Li on Al's site next to S on N's site in wurtzite AlN (P63mc) (charge 0, spin 1/2, about Cs symmetry, nucleus: Al with 4 N at 1.89 to 1.90 Å, 2.82 Å from the atom with the most spin) was studied in PBEsol on HSE06 geometries, where its aluminum-27 nuclear quadrupole coupling eQV_zz/h equals 1.77 MHz and its local spin population from Voronoi analysis equals -0.001 electrons. A silicon-for-aluminum substitution paired with a hafnium-for-aluminum substitution in theta-alumina (charge -1, spin 1/2, on the Al site with 4 O at a mean 1.77 Å and the Al site with 6 O at a mean 1.93 Å, about Cs symmetry, nucleus: Al with 6 O at 1.82 to 2.03 Å, 4.59 Å from the atom with the most spin) was studied in r2SCAN on HSE06 geometries (remark: the isotropic part lacks core polarization), where its isotropic ²⁷Al HFCC equals 44.7 MHz and its ²⁷Al dipolar hyperfine coupling b (A∥ = a_iso + 2b) equals 1.98 MHz. Within ωB97X-D3(BJ), the transition state of the gas-phase reaction Ru(C2H5)Cp(CO)2 + SiF(OH)(OSiH3)2 → Ru(OSiF(OSiH3)2)Cp(CO)2 + C2H6 (singlet path, step 1 of 2; second reactant: a molecular model of a silanol beside a fluoride; surface modeled: silica) is found to have a r_H–C (bond formed during the reaction) of 1.28 Å and a H-C MBO (bond formed on reaction) of 0.47. Within r2SCAN on HSE06 geometries, Au on Si's site in zinc-blende SiGe (F-43m) (an ordered alloy, charge 0, spin 1/2, about Cs symmetry, nucleus: Ge with 3 Si at 2.38 to 2.41 Å and 1 Au at 2.51 Å, with the most spin, mean of 2 alike) (remark: not the lowest state that a search found; the ground state is unsure; sensitive to the k-mesh; rough, as it's sensitive to the k-mesh; the isotropic part lacks core polarization) is found to have a ⁷³Ge Fermi contact hyperfine interaction of -35.4 MHz and a ⁷³Ge axial hyperfine parameter b (defined by A∥ = a + 2b) of -9.71 MHz. Within r2SCAN on HSE06 geometries, a boron substitutional paired with an aluminum substitutional in diamond (carbon) (charge +1, spin 1/2, about Cs symmetry, nucleus: C with 4 C at 1.50 to 1.55 Å, 1.5 Å from the atom with the most spin) (remark: probably depends on the cell's size; in a test radical the isotropic part was over 25% off the all-electron value) is found to have an isotropic HFCC for ¹³C of -5.78 MHz and a b(¹³C) (where A∥ = a + 2b) of 2.17 MHz. Within r2SCAN+rVV10, a gain peak (mostly the antisymmetric C-H stretch of CH3 bonded to Si; the higher in wavenumber of 2 such) in the infrared difference spectrum (after less before, reacting groups only, field normal to the surface, 20 cm-1 line width) of the step SiMe3(NMe2) → SiMe3* + NMe2* on bare Cu(100) surface (1.0 nm² per periodic cell) (remark: not checked against measurements; the product may have lower forms) is found to have a height-matched single-line IR intensity gained per simulation cell of 9.0 km/mol. Within r2SCAN+rVV10, the etch step *ZrCl3 + *O + HCl(g) → *ZrCl3-Cl + *O-H (HCl splitting its H-Cl bond; once the site has reacted with 3 HCl) on bare monoclinic ZrO2(001) slab (A_cell = 1.07 nm²) (remark: not checked against measurements; the surface is metastable, as it has a lower form) is found to have an adsorption energy ΔE_ads of the unreacted species (more negative = more strongly bound) of -0.42 eV. Within r²SCAN, O migration by the interstitial mechanism in NbN (P-6m2) (at the highest saddle for diffusion along [001], O next to 3 N and 6 Nb) is found to have a minimum O-N distance of 2.07 Å, a minimum O-Nb distance of 2.23 Å, a distance between the O atom and the closest N site of the perfect lattice of 1.72 Å and a site-to-site distance d for the O jump of 2.90 Å.